GGA-PBEsol predicts that V5Si3 (pentavanadium trisilicide) (I4/mcm) has a formation energy of -0.64 eV atom⁻¹. Measurements on it find a formation enthalpy of -110.5 kcal/mol (298 K).